Calculated properties

r2SCAN predicts that an In atom (bonded to 5 O at 2.07 to 2.18 Å) in amorphous InZnO_x (In/Zn = 2/1) (pristine, quenched model 3) (remark: such values missed their lab check, which had only other elements; a learned potential made the glass; the sign means little, as η is near 1) has a ¹¹⁵In quadrupolar coupling constant C_Q of 234 MHz and an electric field gradient asymmetry parameter of 0.91.
r2SCAN+rVV10 predicts that the band of the rock of NH2 bonded to Ga (2 modes per cell) at the reacting site before the step N-H* + SiMe3(NMe2) → N-SiMe3* + HNMe2 on GaN(10-10), with one NH2 on each top Ga and one H on each top N (1.0 nm² cell) has a harmonic band position averaged over modes with intensities as weights of 849 1/cm and a harmonic vibrational frequency upon H-to-D isotopic substitution of 624 1/cm.
r2SCAN gives an N vacancy near the interface of Si3N4 on the polar faces of GaN (interface 2 between GaN (N face, (000-1)) and amorphous Si3N4, 1.8 Å into the Si3N4, 3 Si nearest neighbours) (remark: one site in one model; the same calculation in HSE06 missed its lab check) a disproportionation energy U_eff for 2 D^q → D^(q+1) + D^(q−1), q = +2 of 0.63 eV, a disproportionation energy U_eff for 2 D^q → D^(q+1) + D^(q−1), q = +1 of 1.38 eV and a disproportionation energy U_eff for 2 D^q → D^(q+1) + D^(q−1), q = 0 of -1.16 eV.
ωB97X-D3(BJ) predicts that the gas-phase protolysis Rh(EtCp)(cod) + HCOOH → Rh(HCOO)(cod) + EtCpH (EtCpH: 1-ethylcyclopentadiene, cod: 1,5-cyclooctadiene) has a R_Rh–C (reacting bond in reactant 1) of 2.21 Å, a Mayer bond order of the reacting Rh-C bond in the first reactant of 1.80, a Hirshfeld atomic charge on rhodium in reactant 1 of 0.35 e, a reacting H-O bond distance in reactant 2 of 0.97 Å and a Mayer bond order (MBO) of the reactive H–O bond in the second reactant of 0.95.
DD-PBE0 on HSE06 geometries predicts that Hf replacing Al next to an Al vacancy in theta-Al2O3 (charge -1, spin 1/2, on the Al site with 4 O at a mean 1.77 Å and the Al site with 6 O at a mean 1.93 Å, about Cs symmetry, nucleus: Al with 4 O at 1.75 to 1.80 Å, 3.13 Å from the atom with the most spin, mean of 2 alike) (remark: the isotropic part lacks core polarization) has an isotropic hyperfine parameter a for ²⁷Al of -1.12 MHz and a ²⁷Al anisotropic hyperfine constant b (A∥ = a + 2b) of 0.59 MHz.
r2SCAN molecular dynamics gives the recoil ejection of GeCl from the surface of Cl-Ge(100)(2×1) with one Ge-Cl bond on each dimer atom (kick 25° from the outward normal at a random open azimuth to GeCl as a whole, 3 Ge-Ge bonds to the surface, Ge 2.03 Å below the highest atom, 1.28 nm² cell at 0 K, one trajectory at 6.356 eV recoil) a potential energy gained by the system at time 18.79 fs of 1.00 eV, a potential energy gained by the system at time 36.4 fs of 2.45 eV, a potential energy gained by the system at time 61.09 fs of 3.39 eV, a potential energy gained by the system at time 91.37 fs of 3.65 eV, a potential energy gained by the system at time 122.53 fs of 3.90 eV and a potential energy gained by the system at time 158.26 fs of 4.09 eV.
PBEsol predicts that interfacial diffusion of Ag at the Cu(111)/Ti(0001) coincidence interface (near-coincidence match 4:3, rotated through 30°, Ti layer strained in plane by -0.6% and -0.6%) (remark: the same calculation in r2SCAN missed its lab check; an idealized interface; may depend on the cell's width) has a relative energy of the Ag interstitial or interstitialcy, referenced to the most stable Ag state there of 1.59 eV.
HSE06 predicts that the Ga vacancy (V_Ga) near the Al2O3/Ga-terminated GaAs(001) interface (distance into GaAs from interface 1 of 0.8 Å, interface 1 being the upper (001) face of GaAs with cation termination, against Al2O3, neighbours 2 As + 2 O) (remark: one site in one model; shallow levels aren't counted; includes a wider rearrangement of the stack) has an equilibrium charge state with E_F = E_VBM of GaAs of 1 e and a stable defect charge state at E_F = E_C of GaAs of -2 e.
ωB97M-V/C-PCM//B3LYP-D4 predicts that the aqueous reaction HCl + Se(GeH3)(GeH2OH) → SeH(GeH3) + GeH2Cl(OH) (undissociated molecules at 1 mol/L in pure water, no explicit solvent) (remark: checked against only a few measurements) has a ΔG_rxn at 25 °C of -19.6 kJ/mol.
TASK on r2SCAN geometries predicts that rhombohedral InGaZnO4 (R3m) with Se substituting for 11.1% of the Ga (1.4×10²¹ dopants per cm³) (Ga/Zn layer-ordered crystal, periodic neutral dopants on C_s sites, pristine r2SCAN cell, no SOC) (remark: not checked against measurements; another form is close in energy, and other methods may prefer it) has a dopant scattering strength for electrons 1.51 eV from the band edge at scattering vector 0.73 Å⁻¹, as rms matrix element times cell volume of 100 eV Å³.
HSE06 ΔSCF gives a Ga atom (bonded to 3 N at 1.90 to 1.92 Å and 1 F at 1.98 Å; bonded to the added F; 1.2 Å into the Al0.25Ga0.75N from the interface at the Ga face (0001) of Al0.25Ga0.75N) at an O vacancy with added F (charge +1; 0.8 Å into the amorphous Al2O3 from the interface at the Ga face (0001) of Al0.25Ga0.75N) in a stack of Al2O3 on Al0.25Ga0.75N(0001) (remark: atoms' shifts narrowly missed their lab check; one small model of the interface; the glass has partly ordered) a change in the same atom's Ga 2p binding energy on introducing the defect of 1.09 eV.
RPBE//rev-vdW-DF2 predicts that the elementary step (CH3)2NNH2* → CH3N(CH2)NH2* + H* on the Rh(111) surface precovered by 2.5 Me-amd nm⁻² (1.57 nm² cell, Me-amd: N,N'-dimethylacetamidinate) (remark: any barrier to entering the layer is left out) has an energy of the activated complex relative to the reactant in the gas phase of 1.79 eV.
RPBE//r2SCAN+rVV10 gives the etch step (*N)2SiF2 + HF(g) + HF(g) → (*N)SiF3 + *NH + HF(g) (HF breaking the Si-N back bond, with a second HF as the proton's relay; once the site has reacted with 1 HF) on amorphous Si3N4 surface terminated with 4.3 NH2 and 4.3 NH per nm² (Si center, neighbors before reaction F (1.59 Å), F (1.61 Å), N (1.73 Å) and N (1.75 Å), scission of the 1.73 Å bond, 1.16 nm² cell) (remark: not checked against measurements; one patch of a glass that a learned potential made; one site of one small amorphous model; the surface is metastable, as it has a lower form) a net energy change from separated reactants to separated products at the best site located of -1.15 eV.
rev-vdW-DF2 gives the elementary step H2O(ad) → OH(ad) + H(ad) on acac-modified Ir(211) (ligand density 1.6 nm⁻²) (1.82 nm² cell, acac: acetylacetonate) (remark: this method missed its lab check on clean surfaces' barriers; the layer has a lower arrangement that the search missed; counts from the reactant's rearranged layer; the top may be too high, as its layer is in a higher form than the reactant's; the search may have missed a lower arrangement of the layer; any barrier to entering the layer is left out) an energy of the activated complex relative to the reactant in the gas phase of -0.05 eV.
HSE06 on r2SCAN geometries gives an O atom (neighbours Ga at 1.82 Å (which has 3 O), Zn at 1.97 Å (5 O), Zn at 2.04 Å (4 O); 2.98 Å from the defect) at an O vacancy holding one H (charge 0; as H on metal; the missing O was bonded to 1 Ga and 2 Zn; nearest metals Zn at 1.2 Å, Ga at 1.7 Å, Zn at 2.5 Å, Zn at 3.3 Å and Ga at 3.4 Å) in amorphous GaZnO_x (Ga/Zn = 1/2) (remark: not checked against measurements; a learned potential made the glass; it may ionize in a larger cell; this form is never the stable one in HSE06) a Fermi contact coupling A_iso of ¹⁷O of -54.1 MHz, a principal ¹⁷O hyperfine coupling constant of smallest magnitude of -42.0 MHz, a ¹⁷O hyperfine tensor eigenvalue of second-largest magnitude of -42.3 MHz and a largest-magnitude principal component of the oxygen-17 hyperfine interaction of -77.9 MHz.
rev-vdW-DF2 predicts that subsurface interstitial B under the stepped Ru(10-15) surface (1.0 B atoms/nm², most stable site 2.15 to 4.3 Å deep) has a maximum atomic displacement d_max in the host of 0.17 Å and a host strain energy E_strain of 0.90 eV.
PBE0-D3(BJ)//ωB97X-D3(BJ) predicts that the gas-phase dissociation NbPhF4 → NbF4 + Ph (remark: not checked against measurements) has a dissociation energy at 0 K of 2.74 eV.
HSE06 gives Ge replacing Zn in cubic ZnTe (space group F-43m, #216) (ground-state configuration in each charge state) (remark: not checked against measurements) a Fermi level above E_V at which the stable charge state changes between +1 and 0, for a hydrostatic volume change of -1.5% of 0.835 eV, a Fermi level above E_V at which the stable charge state changes between +1 and 0, for a hydrostatic volume change of +1.5% of 0.806 eV, an ε(+1/0) − E_VBM at -2% biaxial (001) strain of 0.772 eV, an ε(+1/0) − E_VBM at +2% biaxial (001) strain of 0.700 eV, an ε(+1/0) − E_VBM under [110] uniaxial stress at -1% strain of 0.774 eV and an ε(+1/0) − E_VBM under [110] uniaxial stress at +1% strain of 0.788 eV.
PBEsol on rescaled r2SCAN geometries predicts that a free-standing 0.8 nm thick (100) film of CuAl2 (space group I4/mcm) (8 atomic layers, both faces Al-terminated and cut 1.09 Å above the next Al layer, with 3.5 H atoms/nm² adsorbed in an ordered layer on the top face, 300 K, current along [001]) (remark: not checked against measurements) has a G_ball/W (ΔE_F = -0.2 eV) of 7.75 G₀/nm, a G_ball/W (ΔE_F = -0.1 eV) of 7.84 G₀/nm, a G_ball/W (ΔE_F = +0.1 eV) of 7.18 G₀/nm and a G_ball/W (ΔE_F = +0.2 eV) of 7.47 G₀/nm.
r2SCAN predicts that a Ga atom (bonded to 4 O; 3.40 Å from the defect) at interstitial H (charge -1; as H on metal; nearest metals Ga at 1.6 Å, Zn at 1.8 Å, Ga at 2.9 Å, Ga at 3.2 Å and In at 3.4 Å) in In-Ga-Zn oxide (amorphous, 3:2:1 metal atomic ratio) (remark: not checked against measurements; a learned potential made the glass; usually not the lowest form at this charge; without the cell's charged background, about 0.2 eV higher per unit of positive charge; with the core hole its sign may differ) has a Ga 1s BE shift (initial state only) vs. mean Ga BE of the defect-free film of -0.16 eV and a Ga 1s BE shift (initial state only, same atom, defective minus pristine) of -0.07 eV.
HSE06 gives B replacing Mg next to Ti replacing Mg in rock-salt MgO (charge +1, spin 1, about C1 symmetry, nucleus: O with 5 Mg at 2.05 to 2.13 Å and 1 Ti at 2.20 Å, 2.2 Å from the atom with the most spin) a ¹⁷O principal hyperfine coupling constant (smallest in magnitude) of 0.01 MHz, a ¹⁷O A-tensor eigenvalue of intermediate magnitude of -0.67 MHz, a ¹⁷O HFC principal value A_ii (greatest in magnitude) of 3.82 MHz and a core contribution to the ¹⁷O Fermi contact term of 1.17 MHz.
B3LYP-D4/C-PCM predicts that TS2 (aqueous Ge–Si cleavage by OH⁻, GeH2(SiH3)-SiH3 cluster model of SiGe) (1 further explicit water, etchant at 1 mol/L, direct path with no adduct; at this point: H transfer) has a length of the Ge–Si bond to the leaving group of 4.098 Å and a modulus of the imaginary frequency ω_i of 1371 1/cm.
r2SCAN gives an O atom (bonded to 1 Ga and 3 Zn at 1.80 to 2.22 Å) in amorphous GaZnO_x (Ga/Zn = 1/1) (pristine, quenched model 5) (remark: such values missed their lab check; a learned potential made the glass) a ¹⁷O C_Q of -3.16 MHz and an electric field gradient asymmetry parameter of 0.39.
r2SCAN-D4//ωB97X-D3(BJ) gives the gas-phase abstraction Cu(P(CH3)3)(acac) + OH → Cu(P(CH2)(CH3)2)(acac) + H2O (acac: acetylacetonate) (remark: the same calculation in ωB97M-V missed its lab check on activation energies; the saddle lies below the separated products) an enthalpy barrier at 298 K with respect to the free reactants on the doublet potential energy surface of -100.4 kJ/mol.
a mean-field microkinetic model on RPBE//rev-vdW-DF2 (worse than guessing on published processes) predicts that thermal ALD of MoSi2 on Mo/Si-terminated tetragonal MoSi2(110) from MoBr4, then SiHCl3, then H2 (doses: 10 Pa for 2 s then 100 Pa for 10 s then 100 Pa for 10 s, with 5 s purges) (remark: this model missed its lab check; growth from the precursor alone may be false; some by-products' volatility is assumed; self-limited growth) has a net areal density of Mo atoms added per cycle at 200 °C of 3.2 atoms/nm² and a net areal density of Si atoms added per cycle at 200 °C of 6.4 atoms/nm².
optB88-vdW//rev-vdW-DF2 predicts that AlI2(ads) → AlI(ads) + I(ads) on Al-terminated D023-ZrAl3(110) (remark: this method puts whole depositions too far uphill) has an energy of reaction with all species adsorbed separately of 0.06 eV.
DD-PBE0 gives H interstitial in amorphous In-Ga-Mg-O (In:Ga:Mg = 1:1:1) (number of atoms: 154, sample index: 1) (remark: a learned potential made the glass; the activation energy is too high, to judge by measurements on In-Ga-Zn oxides; corrected for the glass's own relaxation) a minimax barrier for long-range diffusion starting at the lowest-energy site, charge state +1 of 1.61 eV.
r2SCAN on r2SCAN+rVV10 geometries gives an O atom (in C5O5W; bonded to C, and to 3 Ta of the surface; one of 3 alike) of reacted W(CO)6 (split into C5O5W (on Ta) and CO (on Ta)) on pristine tantalum (110) substrate (coverage 0.81 × 10¹⁴ cm⁻²) (remark: other products may be lower) a ground-state partial charge on O from Bader analysis of -1.20 e, a QTAIM charge of O in the presence of the core hole, including the hole's charge of -0.78 e, an adsorbate Bader electron gain in the core-hole state (overstates charge transfer) of 0.74 and a range of initial-state O 1s core-level shifts among like atoms (max − min) of 0.11 eV.
binary-encounter-Bethe (BEB) theory on Hartree-Fock orbitals with an ωB97M-V threshold gives gaseous BMe3(SMe2) (name: (dimethyl sulfide)trimethylboron) (remark: not checked against measurements) an electron-impact ionization rate constant (Maxwellian EEDF, T_e = 2 eV) of 4.3e-16 m³/s, an electron-impact ionization rate constant (Maxwellian EEDF, T_e = 3 eV) of 3.7e-15 m³/s, an electron-impact ionization rate constant (Maxwellian EEDF, T_e = 5 eV) of 2.5e-14 m³/s and an electron-impact ionization rate constant (Maxwellian EEDF, T_e = 10 eV) of 1.4e-13 m³/s.
ωB97M-V/SMD//B3LYP-D4 gives the aqueous cleavage of the Si-H bond of SiH2(SiH3)-H (a cluster model of silicon) by NH2O⁻ (3 further explicit waters, etchant at 1 mol/L, associative path) (remark: this method missed its lab check) an E_elec(RC) rel. to isolated reactants of -33.1 kJ/mol, an electronic energy of TS1 (Si–O bond formation) relative to the isolated reactants of -12.9 kJ/mol, an electronic energy of INT (adduct) relative to infinitely separated reactants of -47.8 kJ/mol, an electronic energy of the second transition state (Si–H bond breaking with hydrogen transfer) with respect to the isolated reactants of 18.9 kJ/mol and an electronic energy of the exit-channel complex relative to the separated-reactant asymptote of -93.3 kJ/mol.
RPBE//r2SCAN+rVV10 predicts that the reaction AsH3(g) → AsH2* + H* (dissociative adsorption; AsH2 goes to the In atom and H to the P atom) at two top atoms that face each other across a trough (bare In and bare P) on clean InP(110) surface (cell area 1.47 nm²) (remark: r2SCAN+rVV10 missed its lab check on barriers) has a transition-state energy above the adsorbed reactants of 0.33 eV, a transition state energy E_TS referenced to the non-interacting reactants of 0.24 eV and an activation barrier for the reverse reaction of 0.44 eV.
rev-vdW-DF2//r2SCAN+rVV10 predicts that the reaction Co* + 2 Cl* + 2 N2H4(g) → Co vacancy + CoCl2(N2H4)2(g) at a top Co atom (originally bonded to 5 Cl) on CoCl2(10-14) surface (1.49 nm² supercell) (remark: not checked against measurements; another spin state is close in energy; its electronic state is in doubt) has a net reaction energy per atom removed of -0.22 eV.